{"formula": "hexagonal tungsten molybdenum nitride W2MoN3", "sg": "P-6m2, hexagonal", "xc": "r2SCAN", "electronic density of states near the Fermi level (within about 0.2 eV) [states/eV per atom]": 0.540}
{"formula": "monoclinic hafnium niobium oxide HfNbO4", "sg": "C2/m, monoclinic", "xc": "PBE", "ΔHf [eV atom⁻¹]": -2.96}
{"formula": "orthorhombic GaAlNSb", "sg": "Pmm2, orthorhombic", "xc": "r2SCAN", "electronic density of states near the Fermi level (within about 0.2 eV) [states/eV per atom]": 0.278, "avg. Fermi velocity vF [10⁵ m/s]": 8.126}
{"formula": "tetragonal manganese platinum nickel nitride Mn6PtNiN2", "sg": "P4/mmm, tetragonal", "xc": "PET-OMat-S (machine-learned potential)", "elastic stiffness c44 [GPa]": 51.75}
{"formula": "Ge2SbGaS5", "sg": "P3m1", "xc": "rev-vdW-DF2", "remark": "doubtful: the gap is so narrow that the bands may be inverted", "electron effective mass [m_0]": 0.27}
{"formula": "monoclinic silver lead oxide Ag2PbO2", "sg": "C2/c, monoclinic", "xc": "revPBE", "calculated band-gap energy [eV]": 1.41}
{"formula": "RuCoPtSi6", "sg": "Imm2", "xc": "PET-OMat-S (machine-learned potential)", "G_VRH [GPa]": 55.48, "modulus of elasticity (Hill average) [GPa]": 148.0}
{"formula": "BaCu3Ga4", "sg": "P4/mmm", "xc": "WC", "electronic density of states near the Fermi level (within about 0.2 eV) [states/eV per atom]": 0.451}
{"formula": "cubic tantalum vanadium carbide TaV3C4", "sg": "Pm-3m, cubic", "xc": "PBEsol", "min. optical phonon freq. at Γ (imag. as negative) [cm^-1]": 192.1}
{"formula": "Ga4Al3As6Sb", "sg": "I-4m2", "xc": "PBE+D3", "electron effective mass [m_0]": 0.05}
{"formula": "rhombohedral ZrHfGeN", "sg": "R3m, rhombohedral", "case": "+1.5% uniaxial strain along [0001]", "xc": "PBEsol", "unit cell dimension a [Å]": 3.223, "c-axis lattice parameter [Å]": 20.48, "mass density [g/cm3]": 9.635, "⟨dNN⟩ [Å]": 2.380, "smallest first-neighbour distance of nitrogen [Å]": 2.199, "largest N–ligand distance in the first coordination shell [Å]": 2.275}
{"formula": "tetragonal potassium lanthanum tin oxide KLaSn2O6", "sg": "P4/mmm, tetragonal", "xc": "PBE", "unit cell dimension a [Å]": 4.098, "c-axis lattice parameter [Å]": 8.267, "mass density [g/cm3]": 6.118, "⟨dNN⟩ [Å]": 2.211, "smallest first-neighbour distance of tin [Å]": 2.036, "largest Sn–ligand distance in the first coordination shell [Å]": 2.098}
{"formula": "hexagonal barium iron oxide BaFeO3", "sg": "P6_3/mmc, hexagonal", "xc": "LDA", "calculated band-gap energy [eV]": 0.00}
{"formula": "GdFeCoGe2", "sg": "I-4m2", "xc": "PBEsol", "average volume per atom [Å3/atom]": 15.5}
{"formula": "rhombohedral aluminum bismuth iron oxide AlBiFe2O6", "sg": "R3, rhombohedral", "xc": "r2SCAN", "electron effective mass [m_0]": 1.78}
{"formula": "monoclinic tantalum niobium carbide TaNbC2", "sg": "C2/m, monoclinic", "case": "+1.6% uniaxial strain along [001]", "xc": "PBEsol", "electronic density of states near the Fermi level (within about 0.2 eV) [states/eV per atom]": 0.347, "energy difference ΔE with respect to the unstrained lattice [meV per atom]": 3.923, "uniaxial stress (+ tensile, − compressive) [GPa]": 7.604}